DFT results

[DFT (PBEsol)] W at the (10-12)[1-210] symmetric tilt grain boundary in hcp Ru, one solute atom per 0.69 nm² (remark: the same calculation in r2SCAN missed its lab check): minimum segregation energy over all sites, relative to a substitutional site in bulk Ru (negative if bound) = -0.25 eV